DFT results

Within DFT (PBEsol), rhombohedral KCrSeTe (11-20) (R3m, no. 160) (film 7.9 angstroms in thickness) is found to have an E_surf of 0.50 J m⁻².

Within HISS, orthorhombic K2AuCoO4 (010) (Amm2, no. 38) (film 4.4 angstroms in thickness) is found to have a largest atomic spin magnetic moment of 1.772 μ_B.

LaCN2Cl (P21/m) was studied in HSE06+BSE (remark: doubtful), where its exciton binding energy (lowest direct state) equals 0.808 eV, its lowest dipole-allowed exciton energy equals 4.116 eV and its RI at 589 nm (incl. excitons) equals 2.252.

Fe2Co3Pt3 (Pmmm) was studied in DFT (r2SCAN) (remark: doubtful), where its density of states within about 0.4 eV of the Fermi energy equals 0.605 states/eV per atom.

A Zr_Ga^0 center in hexagonal Zr4GaSnC2 (P-6m2, no. 187) (32-atom cell, chemical potentials of the pure elements) was studied in r2SCAN+SOC (remark: doubtful: it includes the strain energy of another functional's geometry), where its energy of formation equals 1.86 eV.

Within HSE12+SOC, tetragonal La2YSb2 (100) (P4/mbm, no. 127) (film 12.5 angstroms in thickness) (remark: doubtful: it includes the strain energy of another functional's geometry) is found to have an E_surf of 1.25 J m⁻².

monoclinic ordered Sn0.5Si0.5 (Cm, no. 8) was studied in DFT (r2SCAN), where its E_f equals 0.15 eV/atom.

rhombohedral MgY4Zn2Al (10-10) (R-3m, no. 166) (film 4.4 angstroms in thickness) was studied in PET-OMat-S (machine-learned potential), where its E_surf equals 1.02 J m⁻².

Within r2SCAN+rVV10, tetragonal Pt2Ni (001) (I4_1/amd, no. 141) (film 11.4 angstroms in thickness) is found to have a total magnetic moment per atom of 0.56 μB per atom.

A Ge_Al center (6-fold site) in trigonal Cu2Al3 (P-3m1, no. 164) (1 in every 18 substituted) was studied in TM, where its density of states within about 0.4 eV of the Fermi energy equals 0.275 states/eV per atom.

tetragonal MoRuAl (110) (I4mm, no. 107) (film 4.2 angstroms in thickness) was studied in DFT (PBEsol), where its vacuum work function equals 4.70 eV.

Within r2SCAN+SOC, the (100) surface of TiTa2Ge2 (P4/mbm) (6.7 Å film) is found to have a vacuum work function of 4.33 eV.